HISS gives a (100) slab of Hg2As3Br (C2/c) (8.0 Å film) a computed band gap of 2.3 eV.
DFT-PBEsol predicts that In4AsNSb2 (Pm) has a computed band gap of 0.0 eV.
DFT-HSE06 gives orthorhombic perovskite barium titanate a computed band gap of 3.6 eV. Measurements on BaTiO3 (perovskite, P4mm) find a band gap of 3.3 eV (approximate).
DFT (LDA) gives a (110) slab of Al2GeSe (I-42d) (6.1 Å film) a computed band gap of 0.0 eV.
MGGAC gives a (001) surface slab of RhPt2Bi4 (about 12 Å thick (on the ordered crystal's own axes)) a computed band gap of 0.0 eV.
DFT-HSE06 gives a (100) slab of ReCr2O6 (P42/mnm) (9.0 Å film) a computed band gap of 0.8 eV.
DFT (LDA) gives the (001) surface of Sc2SiSe (Cmcm) (5.6 Å film) a computed band gap of 0.0 eV.
DFT-HSE06 predicts that the (100) surface of PdAg5 (Cmmm) (8.1 Å film) has a computed band gap of 0.0 eV.
DFT-r2SCAN gives a (0001) slab of hexagonal LaH3O3 (P63/m) (5.7 Å film) a computed band gap of 4.7 eV.
DFT-HSE06 gives a (11-20) slab of Ga2Al2P3As (P3m1) (5.8 Å film) a computed band gap of 1.8 eV.
DFT-HSE06 gives the (11-20) surface of CdZn3Te4 (R3m) (8.7 Å film) a computed band gap of 2.5 eV.
mBJ gives MgCu2SiTe2S2 (Pmn21) a computed band gap of 1.2 eV.
mBEEF gives Sc4Zr5 (I4/mmm) a computed band gap of 0.0 eV.
LAK predicts that a (110) slab of LiAlTe2 (lithium aluminum telluride) (I-42d) (6.7 Å film) has a computed band gap of 2.3 eV.
DFT-r2SCAN predicts that a (001) slab of Ti2Pd5 (C2/c) (3.5 Å film) has a computed band gap of 0.0 eV.
sX-LDA gives BeHg2PbS4 (P-42m) a computed band gap of 0.5 eV.
DFT-HSE06 gives the (110) surface of Mg3MoN4 (C2/m) (11.2 Å film) a computed band gap of 2.7 eV.
DFT-PBEsol gives a (001) slab of Pt2Pd2Ni5 (C2/m) (11.0 Å film) a computed band gap of 0.0 eV.
DFT-PBEsol gives a (100) slab of YRh2As2 (P4/nmm) (8.3 Å film) a computed band gap of 0.0 eV.
DFT-HSE06 gives RbK2H2F (I4/mmm) a computed band gap of 4.9 eV.
DFT (LDA) predicts that the (110) surface of Zr3ZnIn2 (P4/mmm) (8.7 Å film) has a computed band gap of 0.0 eV.
PBEsol+SOC gives TiMnRhGe (F-43m) a computed band gap of 0.2 eV.
DFT-HSE06 predicts that Mg2Ir3Zn3 (Amm2) has a computed band gap of 0.0 eV.
r²SCAN+D3(BJ) predicts that a (110) slab of Mg3Sc4Cu (P4/mmm) (4.6 Å film) has a computed band gap of 0.0 eV.
DFT-HSE06 gives Ir3RhP8 (P1) a computed band gap of 1.2 eV.
rMGGAC gives a (010) slab of Li2S (lithium sulfide) (Pnma) (9.4 Å film) a computed band gap of 4.2 eV.
DFT-HSE06 predicts that a (001) surface slab of CaPtH4 (about 10 Å thick (on the ordered crystal's own axes), with Br for the outermost H) has a computed band gap of 0.0 eV.
PBEsol+DMFT predicts that a (100) slab of RhCoP (P4/nmm) (3.5 Å film) has a computed band gap of 0.0 eV.
HSE06+D3 predicts that BiSb3S8 (Cm) has a computed band gap of 1.7 eV.
HISS predicts that a (001) surface slab of Ir2NiGe4 (about 11 Å thick (on the ordered crystal's own axes)) has a computed band gap of 0.0 eV.
DFT-HSE06 gives the (101) surface of Sr2SbBr (I41/amd) (17.5 Å film) a computed band gap of 1.8 eV.
DFT-HSE06 gives a (010) slab of ScCuSnSe2Te (Cmcm) (13.4 Å film) a computed band gap of 0.4 eV.